First-principles data

strontium iridium gallium oxide (Sr2IrGaO6) [C2/m, #12] | DFT-r2SCAN | mean atomic volume: 12 Å³ per atom
ordered VSe0.5S0.5 [Pmc2_1, #26] | PBEsol+DMFT | highest long-lived on-site d-electron moment in the paramagnetic (PM) phase: 0.316 μB | instantaneous d-shell moment (maximum over sites): 1.878 μB | mass enhancement factor: 1.396
Ti2Nb3Ru5 intermetallic [C2/m, #12], (100) surface, 12.9 Å film | DFT-PBEsol | work function: 4.1 eV
tin telluride (Sn5Te6) [C2/m, #12], Sb on the Sn site (site 1 of 3), 1 in 15 | rVV10 | ΔE_sub: 0.2 eV
YSc2Pd3 intermetallic [P4/mmm, #123] | DFT-PBEsol | lowest ω_opt(Γ) (< 0 if imaginary): 66.44 cm-1
HfNbAu intermetallic [P4/nmm, #129], (100) surface, 6.8 Å film | MS0 | electronic DOS in a window of about ±0.2 eV centered on the Fermi energy: 0.974 states/eV per atom
cesium sodium titanium oxide (CsNaTiO3) [Cmcm, #63], Ga on the Ti site, 1 in 8 | GW (G0W0@r2SCAN) | computed largest eigenvalue gap in the neighborhood of the Fermi level: 4.156 eV | computed electronic gap between occupied and empty levels: 1.698 eV
VCr2Mn3 [P4/mmm] | PET-OMat-S (machine-learned potential) | mean atomic volume: 11 Å³ per atom
manganese cobalt boride (Mn2Co21B6) [Fm-3m, #225], Ni on the Co site (3-fold site), 1 in 21 | DFT-PBEsol | electronic DOS in a window of about ±0.4 eV centered on the Fermi energy: 1.190 states/eV per atom | DOS spin polarization near EF: -20.55 % | M_tot per cell: 24.77 μB | maximum site-projected spin moment: 2.697 μB
barium palladium phosphide (BaPd2P4) [I4/mmm, #139] | DFT-PBEsol | mean atomic volume: 19 Å³ per atom
YVOSe2 [C2/m, #12] | DFT-r2SCAN (remark: doubtful: the average over energy may be far from the value at the Fermi level itself, and can even change the other way) | electronic DOS in a window of about ±0.4 eV centered on the Fermi energy: 0.235 states/eV per atom
rubidium uranium gold telluride (RbUAuTe3) [Cmcm, #63], (110) surface, 12.5 Å film | DFT-PBEsol | electron affinity: 4.2 eV
Zr4NiAg intermetallic [P4/mcc, #124], (101) surface, 8.2 Å film | PET-OMat-S (machine-learned potential) | specific surface energy: 1.4 J/m^2
L12 TiPd3 [Pm-3m, #221], Li on the Pd site, 1 in 24 | DFT-r2SCAN | electronic DOS in a window of about ±0.4 eV centered on the Fermi energy: 0.930 states/eV per atom
In5Al2Sb7 [P1], neutral Sb vacancy (site 4 of 4), 28-atom cell | optB88-vdW | computed electronic gap between occupied and empty levels: 0.000 eV
yttrium copper silicide (YCuSi) [P-6m2, #187], (11-20) surface, 16.3 Å film | r2SCAN+SOC | electronic DOS in a window of about ±0.2 eV centered on the Fermi energy: 0.524 states/eV per atom
Cu4Al intermetallic [P-3m1, #164], (0001) surface, 20.3 Å film | DFT-HSE06 | computed energy band gap: 0.0 eV
CoPdGe2Si2 [R3m], (11-20) surface, 5.9 Å film | DFT-HSE06 | electronic DOS in a window of about ±0.2 eV centered on the Fermi energy: 0.335 states/eV per atom
Hf3Co2Au3 intermetallic [P-62m, #189], (10-10) surface, 12.0 Å film | HSE12s | computed energy band gap: 0.0 eV
VSn intermetallic [I4/mmm, #139], (001) surface, 22.3 Å film | DFT (LDA) (remark: doubtful: it includes the strain energy of another functional's geometry) | specific surface energy: 0.7 J/m^2
FeAsO4 [P-1, #2], Co on the Fe site, 1 in 10 | r2SCAN+rVV10 | ΔE_sub: 1.5 eV
Nb2CN [P3m1], (11-20) surface, 7.7 Å film | DFT-PBEsol | electronic DOS in a window of about ±0.2 eV centered on the Fermi energy: 0.512 states/eV per atom
Cd5ZnS3Se3 [R3, #146], neutral Se vacancy (site 1 of 3), 24-atom cell, from the pure elements | DFT-PBEsol | energy of formation: 2.5 eV
BeCd2O3 [Cmc21], (110) surface, 5.0 Å film | DFT-r2SCAN | ionization potential (IP): 5.6 eV
ordered W0.5Mo0.5RhCo2 [Amm2, #38], Re on the Mo site, 1 in 4 | DFT-PBEsol | a: 4.131 Å | unit-cell parameter b: 5.206 Å | cell parameter along the c axis: 9.024 Å | avg. dopant–NN distance (12 neighbors): 2.566 Å | change in average atomic volume: -0.128 %
cesium aluminum selenide (CsAlSe2) [C2/c, #15] | DFT-PBEsol | computed Eg (direct): 2.796 eV
In5NP4 [R3m] | r2SCAN+D3(BJ)-ATM | mean atomic volume: 23 Å³ per atom
ordered Cd0.5Hg0.5Se0.25Te0.75 [Pm, #6] | r2SCAN+rVV10 | computed electronic gap between occupied and empty levels: 0.000 eV
plutonium antimonide (PuSb) [Fm-3m, #225], (001) surface, 9.2 Å film | PBEsol+SOC | work function: 3.9 eV
KTeOF3 [P2_1, #4], vanadium on the Te site, 1 in 4 | rev-vdW-DF2 | M_tot per cell: 1.002 μB | maximum site-projected spin moment: 0.965 μB
ZnSiO3 [Pnc2, #30] | HISS | computed Eg (direct): 6.234 eV
Fe3Al intermetallic [P6_3/mmc, #194], (0001) surface, 10.3 Å film | MGGAC | net spin moment: 2.0 μ_B/atom